compound & symmetry & case & theory & lowest ω$_{opt}$(Γ) (< 0 if imaginary) [1/cm] \\
\hline
tetragonal SnHg$_{3}$SeTe$_{3}$ & #123 & lattice parameters set to Pb$_{3}$SnSeTe$_{3}$ values & r2SCAN & -72.12 \\